Formula  Space group  Theory  Formation energy [eV per atom]
orthorhombic As4O12Ti  Pbcn  DFT (r2SCAN)  -1.54
monoclinic As3NSn2Zn2  C2  r2SCAN+rVV10  -0.14
GaTeI  Pnnm  r2SCAN+rVV10  -0.48
orthorhombic molybdenum tetraboride (MoB4)  Immm  r2SCAN+rVV10  -0.18